At the TPSS level, orthorhombic CuInO4Sn (Pmc2_1, No. 26) (at 10 GPa) shows a calculated Eg of 0.00 eV.
According to DFT-PBE, rorisite (CaFCl) (P4/nmm) (+1.2% biaxial strain in the (100) plane) has a calculated Eg of 5.65 eV.
At the GFN1-xTB (tight binding) level, tetragonal ordered Sn0.5Ge0.5C7 (P-4m2, No. 115) (at 4 GPa) shows a calculated Eg of 3.71 eV.
According to DFT-PBEsol, monoclinic ordered W0.5Mo0.5GeSi (Cm, No. 8) (-2% biaxial strain in the (001) plane) has a calculated Eg of 0.00 eV.
At the DFT-PBEsol level, 2H delafossite copper indium oxide (remark: doubtful: the gap is so narrow that the bands may be crossed or inverted) shows a calculated Eg of 0.04 eV.
At the DFT (LDA) level, WRuIrCo (Pmmm) (on the lattice of NbRuIrCo) shows a calculated Eg of 0.00 eV.
At the DFT-PBE level, hexagonal NaPd10Y (P6/mmm, No. 191) (+1.6% uniaxial strain along [0001], other dimensions held) shows a calculated Eg of 0.00 eV.
According to DFT-PBEsol, ferroelectric lithium metaniobate (R3c, No. 161) (-3% uniaxial strain along [1-100], other dimensions held) has a calculated Eg of 3.48 eV. In the lab, unstrained LiNbO3 (R3c) shows an optical gap of 3.68 eV (direct, stoichiometric composition).
According to DFT (LDA), orthorhombic SSe5Sn6 (Amm2, No. 38) (remark: doubtful: the gap is so narrow that the bands may be crossed or inverted) has a calculated Eg of 0.12 eV.
According to HSE06@PBE, hexagonal ordered InGa0.5Al0.5S3 (P-6m2, No. 187) has a calculated Eg of 1.31 eV.
At the PW91 level, rhombohedral MgSSeSn (R3m, No. 160) shows a calculated Eg of 0.47 eV.
According to GW (G₀W₀@PBE), cubic CsPbBr3 (Pm-3m) has a calculated Eg of 2.73 eV.